{"compound": "Mn₄Cr₂GeSiC₂", "space_group": "Amm2, orthorhombic", "system": "element: C, hole: whole", "method": "r2SCAN, with a whole hole", "remark": "may be 1 to 2 eV off in a magnet with no gap", "C K-edge energy at the first inflection point (full core hole) [eV]": 282.5, "C K-edge first-peak energy with a full core hole [eV]": 285.0, "position of the carbon K-edge absorption maximum in the full core-hole (FCH) approximation [eV]": 285.0}